DFT results

Hf₂Zr₃N₄ in P3̄m1 / DFT (LDA) / density of states within about 0.2 eV of the Fermi energy 0.512 states/eV per atom
CaFe₂SiP in I4mm / DFT-r2SCAN / density of states within about 0.2 eV of the Fermi energy 0.746 states/eV per atom
titanium digermanide (TiGe₂) in P6₂22, (112̄0) face, 10.6-Å-thick slab / DFT-HSE06 / density of states within about 0.2 eV of the Fermi energy 0.381 states/eV per atom
Co₂Ni₂Cu, slab cut parallel to the (101̄0) plane, roughly 8 angstroms thick, using the ordered phase's crystallographic axes / DFT-r2SCAN / density of states within about 0.2 eV of the Fermi energy 0.836 states/eV per atom / spin polarization near the Fermi level -64.21 % / largest on-site spin moment 2.113 Bohr magnetons
CaTaGe in P4/nmm, (1 0 1) face, 10.8-Å-thick slab / DFT-PBEsol / density of states within about 0.2 eV of the Fermi energy 0.670 states/eV per atom
ZrCoBC in P4/nmm, (100) surface, 8.4 Å film / DFT-r2SCAN / density of states within about 0.2 eV of the Fermi energy 0.463 states/eV per atom
SrNiCuSi in P6̄m2, (112̄0) face, 6.1-Å-thick slab / DFT-PBEsol / density of states within about 0.2 eV of the Fermi energy 0.816 states/eV per atom
Sc₃AgIn₂ in P3̄m1, (101̄0) face, 4.3-Å-thick slab / r²SCAN+rVV10 / density of states within about 0.2 eV of the Fermi energy 1.072 states/eV per atom
Mg₃IrCu in Cmcm, (1 1 0) face, 8.6-Å-thick slab / DFT-r2SCAN (remark: doubtful) / density of states within about 0.2 eV of the Fermi energy 0.354 states/eV per atom
Au₃In₂Bi in Cmcm, (0 1 0) face, 3.8-Å-thick slab / GAM / density of states within about 0.2 eV of the Fermi energy 0.492 states/eV per atom
Y₃AsS₂ in Immm, (1 0 0) face, 3.9-Å-thick slab / DFT-HSE06 / density of states within about 0.2 eV of the Fermi energy 0.639 states/eV per atom
VW₂ in I4/mmm, (0 0 1) face, 9.2-Å-thick slab / DFT-HSE06 / density of states within about 0.2 eV of the Fermi energy 1.089 states/eV per atom
NbWS3Se in Pm, sheet, 1 layer / r²SCAN+rVV10 / density of states within about 0.2 eV of the Fermi energy 0.405 states/eV per atom
CaNiGa₂ in Cmcm / DFT-PBEsol / density of states within about 0.2 eV of the Fermi energy 0.453 states/eV per atom
Ti₃Pd₄In₂ in P3̄m1, (101̄0) face, 11.5-Å-thick slab / DFT-PBEsol / density of states within about 0.2 eV of the Fermi energy 0.871 states/eV per atom / spin polarization near the Fermi level 5.97 % / largest on-site spin moment 0.674 Bohr magnetons
CoNi₂, slab cut parallel to the (001) plane, thickness ≈ 12 Å, indexed as {111} in the underlying cubic cell / DFT-r2SCAN / density of states within about 0.2 eV of the Fermi energy 0.970 states/eV per atom / spin polarization near the Fermi level -72.01 % / largest on-site spin moment 2.072 Bohr magnetons
PtCuAl in P3̄m1, (112̄0) face, 4.2-Å-thick slab / DFT-PBEsol (remark: doubtful) / density of states within about 0.2 eV of the Fermi energy 0.436 states/eV per atom
YbFe2Ge2 in I4/mmm, (100) surface, 5.8 Å film / DFT-HSE06 / density of states within about 0.2 eV of the Fermi energy 0.269 states/eV per atom / spin polarization near the Fermi level -4.55 %
Y₅Sc₄Rh₄ in I4/m, (1 0 1) face, 11.8-Å-thick slab / DFT-HSE06 / density of states within about 0.2 eV of the Fermi energy 0.559 states/eV per atom
TiNb₂Mo₃ in Cmm2, (0 1 0) face, 4.5-Å-thick slab / DFT-PBEsol / density of states within about 0.2 eV of the Fermi energy 1.353 states/eV per atom
Pd₆CuAl₂ in Fmmm, (0 0 1) face, 18.2-Å-thick slab / r²SCAN+D3(BJ) / density of states within about 0.2 eV of the Fermi energy 0.280 states/eV per atom
ScHf₂NiCu₂Al₃ in Amm2, (0 1 0) face, 22.3-Å-thick slab / DFT-HSE06 / density of states within about 0.2 eV of the Fermi energy 0.457 states/eV per atom
FrZnBi in P-6m2 / optPBE-vdW / density of states within about 0.2 eV of the Fermi energy 0.074 states/eV per atom
Ba2TaAs3 in Cmcm, (100) surface, 6.4 Å film / DFT-r2SCAN (remark: doubtful) / density of states within about 0.2 eV of the Fermi energy 0.420 states/eV per atom